Calculated properties

Task: estimate the PBEsol result for PdPt5 [C2/m] (-2.25% uniaxial strain along [010]).
Answer: density of states within about 0.2 eV of the Fermi level 1.739 states/eV per atom, energy relative to the unstrained cell 6.314 meV/atom and uniaxial stress, positive in tension -6.636 GPa

Task: estimate the PBEsol result for Co2Pt2Cu3 [R3m].
Answer: density of states within about 0.2 eV of the Fermi level 0.857 states/eV per atom, spin polarisation near the Fermi level -59.71 % and largest spin moment on one atom 1.717 μB

Q: What does PBEsol give for BaMn2Al2 [I4/mmm] (on the lattice of BaMn2Sn2)?
A: The density of states within about 0.2 eV of the Fermi level is 1.423 states/eV per atom and the largest spin moment on one atom is 3.735 μB.

Q: What does r2SCAN give for TmCuGe [P6_3mc] (remark: doubtful)?
A: The density of states within about 0.2 eV of the Fermi level is 1.874 states/eV per atom, the spin polarisation near the Fermi level is -83.84 % and the largest spin moment on one atom is 1.610 μB.

Task: estimate the r2SCAN result for TaTiSi3C5 [Cm] (-1% uniaxial strain along [001]).
Answer: density of states within about 0.2 eV of the Fermi level 0.169 states/eV per atom, energy relative to the unstrained cell 1.377 meV/atom and uniaxial stress, positive in tension -3.643 GPa

Q: What does r2SCAN give for FePt2Pd6 [C2/m] (+1.5% shear strain between [001] and [010])?
A: The density of states within about 0.2 eV of the Fermi level is 0.894 states/eV per atom, the spin polarisation near the Fermi level is -23.95 %, the largest spin moment on one atom is 3.610 μB, the energy relative to the unstrained cell is 0.981 meV/atom and the shear stress is 1.414 GPa.

Q: What does PBEsol give for YGe2 [C2/m]?
A: The density of states within about 0.2 eV of the Fermi level is 0.383 states/eV per atom and the energy relative to the AlB2 type structure is -32.93 meV/atom.

Q: What does PBEsol give for Fe5Pt2PdNi2 [P4/mmm] (+2.4% biaxial strain in the (100) plane, other dimensions held)?
A: The density of states within about 0.2 eV of the Fermi level is 0.743 states/eV per atom, the spin polarisation near the Fermi level is -52.21 %, the largest spin moment on one atom is 2.850 μB and the mean in-plane stress, positive in tension is 10.82 GPa.